Simulation summary

r²SCAN+rVV10 run on SiCl2 adsorbate on a bare α-Al2O3(0001) slab, coverage 0.73 per nm², reacted: split into Si (on O) and 2 × Cl (on Al), 2 Si-Cl bonds opened finished: closest bonding distance of adsorbate Cl to surface Al = 2.11 Å, closest bonding distance of adsorbate Si to surface O = 1.81 Å
rev-vdW-DF2 run on Ni(CH3C(CH2)CH3)(tmeda)Cl adsorbed on Al/Ni-terminated NiAl(110), tmeda: tetramethylethylenediamine finished: shortest interfacial Cl–Al bond, adsorbate Cl to surface Al = 2.37 Å, longest nickel-carbon bond length in the adsorbate = 2.04 Å, longest carbon-carbon bond length in the adsorbate = 1.52 Å, longest nickel-nitrogen bond length in the adsorbate = 2.13 Å, longest carbon-nitrogen bond length in the adsorbate = 1.49 Å, d_Ni–Cl of the adsorbed species = 2.32 Å
r²SCAN+rVV10 run on bare AlN(10-10) with adsorbed AlMe2Cl, not dissociated, surface concentration 1.08E14 cm-2 (remark: at best metastable, as a reacted form is lower in r2SCAN+rVV10) finished: closest bonding distance of adsorbate Cl to surface Al = 2.36 Å, closest bonding distance of adsorbate C to surface Al = 2.09 Å, closest bonding distance of adsorbate Al to surface N = 1.82 Å, largest change in Al–C bond distance upon adsorption = 0.335 Å, largest change in Al–Cl bond distance upon adsorption = 0.244 Å, largest change in C–H bond distance upon adsorption = 0.015 Å
rev-vdW-DF2 run on Al(CH3)2ClI adsorbed on Al-terminated θ-CuAl2(001) finished: shortest interfacial Cl–Al bond, adsorbate Cl to surface Al = 2.42 Å, shortest interfacial I–Al bond, adsorbate I to surface Al = 2.82 Å, d_Al–C of the adsorbed species = 1.96 Å, d_Al–Cl of the adsorbed species = 2.31 Å, d_Al–I of the adsorbed species = 2.71 Å